At the PBEsol + Landauer transport level, the Mo-Mo contact between bcc (110) faces with interfacial H at 3.6 at/nm² (listed from the bottom up, close-packed rows parallel) (remark: the same calculation in r2SCAN missed its lab check on sharp joins of pure metals; an idealized interface) shows a specific resistance of 0.0978 fΩ m², a mean electron reflection probability of 10.5 % and a Landauer conductance per area of 1.072 ×10¹⁵ S/m².
According to r²SCAN + Landauer transport, the asymmetric 41° grain boundary (1 0 -1 -2)/(-1 6 -5 -16) in hcp Ru (remark: this method missed its lab check) has a specific resistance of 0.696 fΩ m², a mean electron reflection probability (incident from the (1 0 -1 -2) grain) of 54.7 %, a mean electron reflection probability (incident from the (-1 6 -5 -16) grain) of 55.2 % and a Landauer conductance per area of 0.7898 ×10¹⁵ S/m².